Computed values

formula, system, functional, remark, result
low-density non-crystalline InGaZnO4 (mass density 4.75 g/cm³), "In atom (bonded to 5 O; to 4 O without the defect; 2.79 Å from the defect) at interstitial H (charge -1; as a hydroxyl; nearest metals Ga at 2.4 Å, Zn at 2.6 Å, In at 2.8 Å, Zn at 3.3 Å and Zn at 3.4 Å)", r²SCAN, "such values missed their lab check, which had only other elements; a learned potential made the glass; metals trap two of the electrons, and in HSE06 such forms are almost never as stable as charge +1; includes a lasting rearrangement of the glass", ¹¹⁵In C_Q 302 MHz; quadrupolar asymmetry 0.74
RuCp2 adsorbed on Ru(0001) precovered with 1.3 (Cp) per nm², 1.59 nm² cell, rev-vdW-DF2, -, maximum Ru-C bond length within the adsorbate 2.19 Å; longest C-C bond length in the adsorbate 1.44 Å